First-principles data

Calculations on the reactant complex of the gas-phase ligand exchange Co(acac)2 + SiH2I2 → Co(acac)I + SiH2IOC(CH3)(CHC(CH3)(O)) (quartet; acac: acetylacetonate) with ωB97X-D3(BJ) yield a Co–O distance (bond broken in the reaction) of 1.95 Å, a Mayer bond index of the Co-O bond that the reaction cleaves of 0.94, a Si–I distance (bond broken in the reaction) of 2.41 Å, a Mayer bond index of the Si-I bond that the reaction cleaves of 1.16, a Co–I distance (bond formed in the reaction) of 4.19 Å and a Mayer bond order of the Co–I bond formed in the reaction of 0.00.